P at an Ta site in a-Ta50C25N25, unweighted average over sites
functional: DFT (r2SCAN)
remark: a learned potential made the glass
Bader charge on the P atom: -0.08 e
volume enclosed by the zero-flux surfaces around P: 16.0 Å^3
atomic magnetic moment of P: 0 μB
distance from P to its nearest neighbor: 1.94 Å

α-quartz GeO2, P_Ge-Hf_Ge complex, charge +1, atom: P with 4 O at 1.52 to 1.55 Å, part of the defect
functional: DFT (r2SCAN)
ground-state Bader charge of P: 3.82 e

ZB InP, Ta_In, charge +2, atom: P with 1 Ta at 2.40 Å and 3 In at 2.65 Å, 2.4 Å from the defect
functional: DFT (r2SCAN)
ground-state Bader charge of P: -0.95 e
Bader charge difference Δq of P (defective minus pristine crystal): -0.13 e

P interstitial in a-Ni50Ta50, largest-void insertion with ionic relaxation, mean of the per-site values
functional: DFT (r2SCAN)
remark: a learned potential made the glass
q_Bader(P) at the lowest-barrier saddle point: -1.10 e
volume assigned to phosphorus by Bader partitioning at the transition state of the lowest-activation-energy hop: 15.3 Å^3
local magnetic moment of P at the transition state of the lowest-barrier jump: 0 μB
NN distance of P (saddle point, lowest-barrier hop): 2.12 Å

TaP (space group I4_1md, No. 109), NbAs-type
functional: DFT (r2SCAN)
q_Bader(P), 6-fold Ta-coordinated site: -1.29 e
q_Bader(Ta), 6-fold P-coordinated site: 1.29 e

Ta2N (space group P-31m, No. 162), P at a vacancy trap on the Ta sublattice, P environment: 5 Ta + 1 N, off-lattice host N
functional: DFT (r2SCAN)
Bader charge on P: -1.36 e
phosphorus atomic volume V from Bader partitioning: 18.6 Å^3

zinc-blende GaP (space group F-43m), Mg on Ga's site next to a vacancy of P, charge 0, atom: P with 3 Ga at 2.33 to 2.34 Å and 1 Mg at 2.49 Å, 2.5 Å from the defect
functional: DFT (r2SCAN)
remark: the vacancy's electrons may be shared out unevenly
ground-state Bader charge of P: -1.04 e
Bader charge difference Δq of P (defective minus pristine crystal): -0.24 e

RuO2 (space group P42/mnm), P trapped at a vacancy of Ru, P next to 6 O
functional: DFT (r2SCAN)
remark: run without spin, though r2SCAN would give the crystal moments
Bader charge on P: 3.57 e
phosphorus atomic volume V from Bader partitioning: 3.1 Å^3